DFT results

| compound | space group | theory | intraband plasma energy ħω_p [eV] |
|---|---|---|---|
| monoclinic Ti4HfTe10 | C2/m | r²SCAN+rVV10, from the optical spectrum | 2.35 |
| CuAl2-type FeGe2 | - | r²SCAN, from the optical spectrum | 2.32 |
| tetragonal BiSnGa | I4mm | r²SCAN+rVV10, from the optical spectrum | 9.11 |
| monoclinic Nb5TiC5 | C2/m | r²SCAN, from the optical spectrum | 3.62 |